DFT results

formula, symmetry, case, theory, surface energy [J/m²]
(10-1)-oriented Lu15InO16Se8 surface, #8, -, DFT-r2SCAN, 0.96
AgAu3S2, R-3m, (01-12) surface, DFT-r2SCAN, 0.33